Simulation summary

Within PBE+D3(BJ), TiMoS2Se2 [P3m1] is found to have a density of 5.327 g/cm³, a mean distance to the nearest neighbour of 2.463 Å, a lattice constant a of 3.280 Å, a lattice constant c of 24.49 Å and a mean distance from the Ti site to its 6 nearest neighbours of 2.496 Å.

Within PBE, InAlO$_{3}$ [No. 155] is found to have a volume of 11 Å³/atom.

α-BiB$_{3}$O$_{6}$ (+1.5% biaxial strain in the (100) plane) was studied in PBE (remark: doubtful), where its hole mass (harmonic mean over directions) equals 1.632 m_e.

scheelite SrWO$_{4}$ [No. 88] was studied in PBEsol, where its volume equals 14 Å³/atom.

Fe$_{2}$SiP [No. 26] (no spin) was studied in PBEsol (remark: doubtful: it includes the strain energy of another functional's geometry), where its energy relative to the ferromagnetic start equals -8.19 meV per Fe atom.

IrPt2NiAl4 [Pmm2] was studied in SevenNet-l3i5 (machine-learned potential), where its formation energy equals -0.9 eV/atom.

Na2PtO2 [Immm] was studied in PBE (remark: without LO-TO splitting), where its highest zone-center phonon frequency equals 529 cm-1.

Within rev-vdW-DF2, CoBr2 [P-3m1] (spins alternating (0001) planes) is found to have a net magnetic moment of 0.0 μB/atom.

Within PBE, In4P3N [P-43m] (+1.6% biaxial strain in the (001) plane) (remark: doubtful) is found to have a density of states within about 0.2 eV of the Fermi level of 0.033 states/eV per atom.

Within PBEsol, Ga$_{3}$P$_{2}$As [No. 44] is found to have a volume of 21 Å³/atom.

VNbSiN [R3m] (at 4.5 GPa) was studied in r2SCAN, where its calculated band gap equals 0.0 eV.

Within r²SCAN+D3(BJ)-ATM, ordered In$_{0.25}$Sc$_{0.75}$N [No. 25] is found to have a lowest optical phonon at the zone centre (negative if imaginary) of 82.44 cm⁻¹, a mean electronic relative permittivity of 6.705 and a long-wavelength refractive index (mean over directions) of 2.589.

WMoSeTe$_{2}$S [No. 156] (+1% biaxial strain in the (0001) plane) was studied in PBEsol (remark: doubtful: it includes the strain energy of another functional's geometry), where its energy relative to the unstrained cell equals 3.423 meV/atom.

Li3SbO4 [I4/mmm] was studied in HSE06, where its calculated smallest direct gap equals 3.908 eV.

Within r2SCAN, cubic double perovskite MgSr$_{2}$TeO$_{6}$ [No. 225] is found to have a volume of 12 Å³/atom.

Within LDA, TiNbMo$_{2}$N$_{4}$ [No. 8] is found to have a calculated band gap of 0.0 eV.